Calculated properties

## clinopyroxene CaNiGe2O6
r2SCAN+U results
shear modulus: 55 GPa
Young's modulus: 143 GPa

## NaMo6Se8 (space group R-3)
DFT (r2SCAN) results
shear modulus: 15 GPa
Young's modulus: 41 GPa